- Sc2Al3N5 (Imm2, no. 44): DFT (PBEsol) (remark: without LO-TO splitting) highest zone-center phonon 745 cm-1
- V2Te (P4/nmm, no. 129): r2SCAN+rVV10 density of states within about 0.2 eV of the Fermi level 0.841 states/eV per atom
- ZrTiAg (P4/nmm, no. 129): DFT (PBEsol) lowest optical phonon at the zone centre (negative if imaginary) 78.58 cm⁻¹, resistivity from phonons at 300 K (in the basal plane) 27.39 μΩ cm, resistivity from phonons at 300 K (along c) 33.75 μΩ cm, electron-phonon coupling constant λ 0.425, electrons' mean free path at 300 K 5.330 nm
- K3Sc3TeSe5 (Cm, no. 8): r2SCAN meta-GGA formation energy -1.8 eV/atom
- Ga4NPAs2 (Amm2, no. 38): DFT-LDA calculated band gap 0.0 eV
- TaWMo (Amm2): SevenNet-0 (machine-learned potential) volume 17 Å³/atom
- RuNi (P3m1): r2SCAN-L density of states within about 0.2 eV of the Fermi level 1.494 states/eV per atom
- Pb2SnSe2Te (P-3m1): SevenNet-0 (machine-learned potential) volume 31 Å³/atom
- Ba2H3Br (P-3m1, no. 164): DFT-LDA static dielectric constant 11
- Hg2GaAl (C2/m, no. 12): PBEsol+D3 calculated band gap 0.0 eV
- VWCN (P3m1, no. 156), +1.6% uniaxial strain along [11-20]: HSE06 hybrid DFT density of states within about 0.2 eV of the Fermi level 0.086 states/eV per atom
- InAl2B2N5 (Imm2, no. 44): HSE06 hybrid DFT (remark: without LO-TO splitting) highest zone-center phonon 969 cm-1